Calculated properties

When AlScCu2O4 in P-3m1, #164 (at 300 K) is calculated with r2SCAN, the κ_ph is 18 W/m·K, the isotope-pure lattice thermal conductivity (LTC) is 18 W/m·K, the lattice thermal conductivity at a crystallite size of 100 nm is 11 W/m·K, the phononic thermal diffusivity is 6.5 mm²/s, the isochoric volumetric heat capacity is 2.77 MJ/(m³ K) and the anharmonic phonon linewidth as a percentage of phonon frequency (weighted by heat capacity) is 2.0. When orthorhombic lanthanum orthoferrite (at 600 K) is calculated with r2SCAN+U, the a-axis phonon thermal conductivity κ_ph is 2.5 W/m·K, the lattice thermal conductivity κ_l in the b direction is 2.6 W/m·K and the κ_L,c is 3.0 W/m·K.